Computed values

When Ca2Rh4InGa3 [P-4m2] is calculated with optB88-vdW, the density of states within about 0.4 eV of the Fermi energy is 0.405 states/eV per atom.
When Sc3Pd2NiSn3 [P-62m] is calculated with GGA-PBEsol, the density of states within about 0.4 eV of the Fermi energy is 0.386 states/eV per atom.
We ran GGA-PBEsol on a substitutional Ru impurity at the Co site (RuCo) in Co3Ti3Ge2Si [P-62m, no. 189] (11.1% Ru) and found that its density of states within about 0.4 eV of the Fermi energy is 0.768 states/eV per atom, its spin polarization near the Fermi level is 1.67 % and its maximum local spin moment is 0.313 Bohr magnetons.
We ran HISS on a substitutional Ti impurity at the Zr site (TiZr) (next to 3 Mg, 3 Sc and 6 Zr) in Zr2ScMg3 [C2/m, no. 12] (1 in 12) and found that its density of states within about 0.4 eV of the Fermi energy is 0.705 states/eV per atom.
When a neutral Hf-on-Fe antisite (site 2 of 3) in ScHf2Fe9 [R-3m] (36-atom cell) is calculated with GGA-PBEsol (remark: doubtful: it relaxed to a cell whose proportions differ from the given one's by over 8%), the density of states within about 0.4 eV of the Fermi energy is 1.034 states/eV per atom, the spin polarization near the Fermi level is -7.59 %, the net magnetic moment of the simulation cell (spin only) is 34.67 Bohr magnetons and the maximum local spin moment is 1.745 Bohr magnetons.
We ran r²SCAN on a substitutional vanadium impurity at the Hf site (site 1 of 2) in Zr2Hf4C5 [R-3m, no. 166] (1 in 12) and found that its density of states within about 0.4 eV of the Fermi energy is 0.413 states/eV per atom.
When a substitutional Sc impurity at the Nb site (ScNb) (next to 2 Al, 6 Mo and 6 Nb) in AlMo5Nb6 [C2/m, no. 12] (1 in 12) is calculated with r2SCAN+SOC, the density of states within about 0.4 eV of the Fermi energy is 0.685 states/eV per atom.
We ran GGA-PBEsol on In4ScY2La [R-3m, no. 166] and found that its density of states within about 0.4 eV of the Fermi energy is 0.701 states/eV per atom.
When MoTaTi2S8 [Imm2, no. 44] is calculated with rev-vdW-DF2 (remark: doubtful: the average over energy may be far from the value at the Fermi level itself, and can even change the other way), the density of states within about 0.4 eV of the Fermi energy is 0.457 states/eV per atom.
We ran GGA-PBEsol on Ga substituting for Pt (site 1 of 2) in Co13Pt3 [P-6m2] (1 in 9) and found that its density of states within about 0.4 eV of the Fermi energy is 1.034 states/eV per atom, its spin polarization near the Fermi level is -56.07 %, its net magnetic moment of the simulation cell (spin only) is 67.1 Bohr magnetons and its maximum local spin moment is 1.760 Bohr magnetons.
We ran HSE on a substitutional Ni impurity at the Pd site (NiPd) (next to 2 Pd, 6 Ru and 4 Ta) in Pd3Ru3Ta2 [Pmmm, no. 47] (1 in 12) and found that its density of states within about 0.4 eV of the Fermi energy is 0.461 states/eV per atom.
We ran DFT-LDA on a substitutional Au impurity at the Pd site (AuPd) (next to 2 Mg and 10 Pd) in Pd5Mg [R32, no. 155] (1 in 20) and found that its density of states within about 0.4 eV of the Fermi energy is 1.222 states/eV per atom.
We ran HSE on neutral antisite Sb on the Se sublattice (SbSe) (site 1 of 2) in Y6Ge2SbSe3 [P-1, no. 2] (36-atom cell) and found that its density of states within about 0.4 eV of the Fermi energy is 0.141 states/eV per atom.
When Cd substituting for Mg in CaMgAg4 [F-43m] (1 in 4) is calculated with GGA-PBEsol, the density of states within about 0.4 eV of the Fermi energy is 0.477 states/eV per atom.
We ran r²SCAN on a neutral vacancy on the Sb sublattice (VSb) (next to 2 Ga and 2 In) in Ga3InAs2Sb2 [Pmm2, no. 25] (32-atom cell) and found that its density of states within about 0.4 eV of the Fermi energy is 0.118 states/eV per atom.
When neutral antisite Ir on the Ta sublattice (IrTa) in AuIr2Ta2 [P4/mbm, no. 127] (30-atom cell) is calculated with r2SCAN+D3(BJ)-ATM, the density of states within about 0.4 eV of the Fermi energy is 0.529 states/eV per atom.
We ran r²SCAN on a substitutional Sn impurity at the Nb site (SnNb) in NbTa2CrC4 [R3m, no. 160] (1 in 4) and found that its density of states within about 0.4 eV of the Fermi energy is 0.303 states/eV per atom, its spin polarization near the Fermi level is 4.20 %, its net magnetic moment of the simulation cell (spin only) is 9.269 Bohr magnetons and its maximum local spin moment is 2.316 Bohr magnetons.
We ran r²SCAN on a neutral vacancy on the O sublattice (VO) (site 6 of 8) in ZnSn6CdO8 [Pm, no. 6] (32-atom cell) and found that its density of states within about 0.4 eV of the Fermi energy is 0.109 states/eV per atom.
We ran HSE on a neutral vacancy on the In sublattice (VIn) (8-fold site) in In4Y3 [R-3, no. 148] (28-atom cell) and found that its density of states within about 0.4 eV of the Fermi energy is 0.546 states/eV per atom.
When AlAg6 [R-3, no. 148] is calculated with DFT-LDA, the density of states within about 0.4 eV of the Fermi energy is 0.279 states/eV per atom.
We ran GGA-PBEsol on Hf2ZrTiIr8Zn4 [Imm2] and found that its density of states within about 0.4 eV of the Fermi energy is 0.340 states/eV per atom and its alloy formation enthalpy from the I-4m2 parent compounds HfTiIr4Zn2 and HfZrIr4Zn2 is 3.679 meV/atom.
We ran HISS on BaPt4Ge12 [Im-3] and found that its density of states within about 0.4 eV of the Fermi energy is 0.418 states/eV per atom.
We ran optB88-vdW on a substitutional Br impurity at the O site (BrO) in rutile-type RuO2 (1 in 16) and found that its density of states within about 0.4 eV of the Fermi energy is 0.673 states/eV per atom.
We ran r²SCAN on LaGa2Si2 [P-3m1] and found that its density of states within about 0.4 eV of the Fermi energy is 0.333 states/eV per atom.